| compound | space group | system | method | remark | result |
|---|---|---|---|---|---|
| aqueous cleavage of the Ga-O bond of Ga(OH)2(H2O)-OIn(OH)2(H2O) (a cluster model of an oxide of In, Ga, Zn or Sn, such as IGZO or ITO) by H2O2 (keeping its O-O bond) | - | microsolvated by 3 extra waters, 1 mol/L etchant, metal binds the entering ligand first | r²SCAN-D4/SMD//B3LYP-D4 | this method missed its lab check; includes the metal's uptake of water; the metal may hold too few waters; forms with a further bridge, which can be much lower, were left out | Gibbs free energy of association of the separated reactants into the reactant complex at 25 °C -60.4 kJ/mol; ΔG_TS1 referenced to the separate reactants (Ga–O bond making and H transfer, T = 25 °C) -50.6 kJ/mol; G(intermediate) − G(separated reactants) at 25 °C (bond intact, new non-aqua ligand on the metal) -55.3 kJ/mol; free energy of the second transition state (Ga–O bond breaking) relative to the isolated reactants at 25 °C -21.6 kJ/mol; relative free energy of the product complex (PC) at 25 °C, with the sum of the isolated reactants set to zero -40.2 kJ/mol |
| monoclinic HfO2 | P21/c | F_O–In_Hf pair, O sublattice position coordinated by 3 Hf atoms, mean separation 2.08 Å, total spin magnetization 1 μB (charge state +1), 0 μB (charge state 0) | DD-r²SCAN | the host also self-traps holes; from an extrapolated curve; such barriers missed their lab check, and real ones can be far lower | classical barrier to hole trapping by the defect in charge state 0, from configuration-coordinate curves 0.03 eV; Marcus-theory energy barrier to hole capture, initial charge 0 0.03 eV |
| methyl-terminated OSG (SiCOH) with Me/Si = 1.0 (Si22C22O33H66 cell) | - | one NO molecule, single-cell bottleneck, center-to-nearest-atom distance 1.91 Å in the pristine glass, closest approach 2.50 Å between O and H, evaluated at the transition state | r²SCAN+rVV10 | the glass is a bond-switching model; the search can miss sites where the gas takes an electron or reacts; the top is approximate, as no saddle converged | rigid-host harmonic ω_max of the guest 1990 1/cm; 2nd highest harmonic frequency of the guest (host atoms fixed) 160 1/cm; 3rd highest guest harmonic frequency in the frozen-host approximation 140 1/cm; ω_harm of the guest (4th highest mode, fixed host) 110 1/cm; ω_harm of the guest (5th highest mode, fixed host) 70 1/cm |
| non-crystalline In-Ga oxide of metal composition In:Ga = 2:1 | - | O atom (neighbours Ga at 1.88 Å (which has 5 O), Ga at 1.98 Å (6 O), In at 2.18 Å (5 O), In at 2.50 Å (4 O); 2.75 Å from the defect) at an O vacancy (charge 0; the missing O was bonded to 4 In; nearest metals In at 1.6 Å, In at 2.2 Å, In at 2.2 Å, In at 2.6 Å and In at 3.6 Å) | LAK on r²SCAN geometries | such values missed their lab check; a learned potential made the glass | C_Q(¹⁷O) 3.50 MHz; η (EFG) 0.87 |
| adsorbed Ir(CH2CHCH2)(CO)3 on Ir(111) with preadsorbed CH2CHCH2 at 3.1 per nm² | - | A = 1.61 nm² | rev-vdW-DF2 | this method missed its lab check on clean surfaces; a bond is so stretched that an adsorbate may be little more than its pieces; a ligand is bound by another atom than usual; an adsorbed state may be short-lived; it may split as it lands | shift in adsorption energy vs. the clean surface (positive if weaker) 0.85 eV |
| Al-doped anatase TiO2 with 2 Al substituting for Ti and 1 oxygen vacancy per 32 formula units | - | space group C2/m, lowest-energy configuration sampled, fully relaxed at zero pressure | r²SCAN+rVV10 | not checked against measurements | average length of the bonds to titanium 1.940 Å; minimum first-shell bond length R_min of Ti 1.784 Å; effective co-ordination number of titanium 5.9; maximum titanium offset with respect to its site in the ideal structure 0.31 Å; average length of the bonds to aluminum 1.835 Å; minimum first-shell bond length R_min of Al 1.768 Å |
| A-La2O3 | - | N_O–Sr_La pair, charge +3, spin 1/2, on the O site with 4 La at a mean 2.39 Å, about C1 symmetry, nucleus: La with 6 O at 2.36 to 2.60 Å and 1 N at 2.68 Å, 2.68 Å from the atom with the most spin, mean of 2 alike | HSE | the isotropic part lacks core polarization | isotropic hyperfine constant a_iso of ¹³⁹La -11.3 MHz; b(¹³⁹La) (A∥ = a_iso + 2b) 1.23 MHz |
| fluorine-terminated m-ZrO2(-111) with a F surface density of 18.0 nm⁻² | - | reaction Zr* + 4 F* + 2 HCOOH(g) → Zr vacancy + ZrF2(HCOO)2(g) + 2 HF(g) at a top Zr atom (originally bonded to 6 F; already out on the surface, 6.4 Å from its lattice site), with surface reconstruction, 1.33 nm² surface cell | RPBE//r²SCAN+rVV10 | r2SCAN+rVV10 missed its lab check on which materials etch; the surface has many rebuilt forms, and lower ones may exist; the surface is metastable, as it has a lower form | energy change of the overall reaction per etched atom 1.78 eV |
| TaAl3 | I4/mmm | D022 structure, under a constant hydrostatic pressure of 4 GPa, in tension along [100], other stresses relaxed, stress and strain counted from the hydrostatic state | r²SCAN | - | length of the most stretched Ta–Al bond at 12.5% tensile strain 3.003 Å |
| the reaction Si3H8* + F* → SiH3SiH2SiH2* + HF* on Si/Ti-terminated Ti5Si3(0001) | - | - | rev-vdW-DF2 | not checked against measurements; the program warned about an electronic state; an adsorbate has partly split | surface reaction energy ΔE, each adsorbate in its own cell 1.43 eV |
| cubic RuTi | Pm-3m | Sn_Ru, chemical potentials bounded by the elemental phases or spontaneous vacancy formation, competing compounds not considered | r²SCAN | not checked against measurements | solution energy of Sn under Ru-rich conditions, relative to bulk Sn 2.11 eV; solution energy of Sn under Ti-rich conditions, relative to bulk Sn 0.42 eV |
| C | Fd-3m | Zn on C's site, charge -1, spin 1/2, about C3v symmetry, nucleus: Zn with 4 C at 1.78 to 1.85 Å, part of the defect, 1.85 Å from the atom with the most spin | r²SCAN on HSE06 geometries | the isotropic part lacks core polarization | a_iso(⁶⁷Zn) -29.6 MHz; b(⁶⁷Zn) (hyperfine convention A∥ = a + 2b) 27.1 MHz |
| ζ-Nb2O5 | - | Re_Nb | r²SCAN | the spin is unsure; this charge state isn't settled | Re local moment for q = +1 (PAW sphere) 0.69 μB; Re local moment for q = 0 (PAW sphere) 1.37 μB; Re local moment for q = -1 (PAW sphere) 2.09 μB; Re local moment for q = -3 (PAW sphere) 0.98 μB |
| non-crystalline In-Ga oxide of metal composition In:Ga = 1:2 | - | In atom (bonded to 5 O; 3.97 Å from the defect) at an O vacancy (charge 0; the missing O was bonded to 1 In and 2 Ga; nearest metals Ga at 1.5 Å, In at 1.5 Å, Ga at 2.5 Å, Ga at 3.3 Å and In at 3.4 Å) | r²SCAN | such values missed their lab check, which had only other elements; a learned potential made the glass | ¹¹⁵In C_Q -90 MHz; η (EFG) 0.30 |
| substitutional Zn on Al sites at the Σ3 (111)[1-10] STGB in CsCl-structured NiAl | - | 1.76 solutes per nm² of boundary | PBEsol + Landauer transport | the same calculation in r2SCAN missed its lab check on pure metals' clean boundaries; the solute hardly binds there; the solute's site lies off the boundary plane; may not be converged | RA_doped − RA_clean 0.032 fΩ m²; RA 0.712 fΩ m²; average electron reflection coefficient 43.6 %; Landauer conductance per unit cross-sectional area 0.6119 ×10¹⁵ S/m² |
| a-In–Ga–Zn–O with cation ratio In:Ga:Zn = 1:4:1 | - | Ga atom (bonded to 4 O; 2.99 Å from the defect) at an O vacancy holding one H (charge +1; as H on metal; the missing O was bonded to 2 Ga and 1 Zn; nearest metals Zn at 1.6 Å, Ga at 1.7 Å, Ga at 3.1 Å, Ga at 3.1 Å and Ga at 3.3 Å) | LAK on r²SCAN geometries | such values missed their lab check; a learned potential made the glass | ⁷¹Ga quadrupole coupling constant (C_Q) 11.3 MHz |
| a C dangling bond (backed by three Si, a C adatom over a second-layer C) near the interface of SiO2 on the polar faces of 4H-SiC | - | 0.5 Å into the amorphous SiO2 from interface 1, the Si face, (0001), of 4H-SiC against SiO2, total charge 0, reaction: among the atoms of C• + H2O, a step that breaks Si-C and O-H and forms C-H | HISS | one path at one site in one model; a more direct path may be much lower; the start is hardly a minimum; not checked against measurements | energy barrier from the initial state to the transition state 0.01 eV |
| LuPdGe | Imm2 | r2SCAN structure, axes a < c < b | r²SCAN + spin-orbit coupling + Boltzmann transport with a constant mean free path | not checked against measurements | transverse Lorentz-force magnetoresistance Δρ/ρ (mean over three axes, B × MFP = 100 T nm) 3.7 %; transverse Lorentz-force magnetoresistance Δρ/ρ (mean over three axes, B × MFP = 1000 T nm) 99 %; longitudinal orbital MR (three-axis average, field × mean free path = 100 T nm) 1.4 %; longitudinal orbital MR (three-axis average, field × mean free path = 1000 T nm) 24 % |
| otherwise H-covered Si(110) | - | band of the bend of SiH bonded to three Si (the lower in wavenumber of 2 such; one mode per cell) at the reacting site after the step Si2H6(g) → SiH3* + SiH3* (at two bonded surface atoms (bare Si and bare Ge)), 1.3 nm² cell | rev-vdW-DF2 | the product may have lower forms | harm. freq. 588 1/cm |
| the gas-phase protolysis MoHCl4 + H2 → MoH2Cl3 + HCl | - | - | CCSD(T)//ωB97X-D3(BJ) | the same calculation in ωB97M-V missed its lab check on activation energies; a lower saddle may exist; its basis overbinds saddles with such heavy atoms, so the barrier is probably too low | ΔH‡ (298 K, doublet path, vs. separated reactants) 90.0 kJ/mol |
| As atom with a dangling bond and two back bonds to Ga near the boundary between Al2O3 and As-terminated (001) GaAs | - | 0.7 Å into the GaAs from interface 1, the upper As-terminated (001) face of GaAs against Al2O3, total charge 0, reaction: among the atoms of As-H + H2O, a step that breaks As-H and O-H and forms As-As, Al-O and H-H | r²SCAN | one path at one site in one model; a more direct path may be much lower; only H's modes are counted; not checked against measurements | forward-barrier shift from zero-point motion with hydrogen -0.156 eV; zero-point energy of the transition state minus that of the reactant state, with deuterium -0.110 eV; change in reverse barrier height due to zero-point energy, H case -0.019 eV; zero-point vibrational energy correction to the reverse activation barrier, deuterium isotope -0.013 eV; zero-point vibrational energy (ZPVE) correction to the energy of reaction, with H -0.137 eV; ZPE correction to the reaction energy (D) -0.097 eV |
| α-AlF3(01-12) with a single AlF3 ad-unit | - | ligand transfer F* + SOCl2 → Cl* + SOFCl, which hands Cl to the added Al atom (originally bonded to 5 F), cell area 1.92 nm² | HSE06-D3(BJ)//r²SCAN+rVV10 | r2SCAN+rVV10 missed its lab check on barriers; a lower path may exist; the barrier may be largely the molecule's release from another site | barrier height measured from the adsorbed state 2.77 eV; energy of the TS referenced to the separated reactants 1.31 eV; reverse activation energy from the adsorbed products 2.24 eV |
| clean InAs(001)-(2×4)β2 | - | reaction H2(g) → H* + H* (dissociative adsorption) at the two atoms of one dimer (bare As and bare As), topmost dimer, cell area 2.96 nm² | transition-state theory on HSE06-D3(BJ)//r²SCAN+rVV10 | r2SCAN+rVV10 missed its lab check on barriers | log10 of the number of barrier crossings per second per free site from the gas at 1 Torr, 400 °C -11.7; log10 of the number of barrier crossings per second per free site from the gas at 1 Torr, 550 °C -8.7; log10 of the number of barrier crossings per second per free site from the gas at 1 Torr, 700 °C -6.6 |
| AlN | - | Ni_Al, charge -1, spin 1, about Cs symmetry, nucleus: Al with 4 N at 1.84 to 1.91 Å, 3.09 Å from the atom with the most spin, mean of 2 alike | DD-PBE0 on HSE06 geometries | the isotropic part lacks core polarization | isotropic hyperfine parameter a for ²⁷Al 5.43 MHz; ²⁷Al anisotropic hyperfine constant b (A∥ = a + 2b) 0.70 MHz |